DFT results

| Formula | Symmetry | Method | Mean distance from the Ru site to its 13 nearest neighbours [Å] |
|---|---|---|---|
| RuPdSi<sub>2</sub> | P2<sub>1</sub>, #4 | r2SCAN meta-GGA | 2.712 |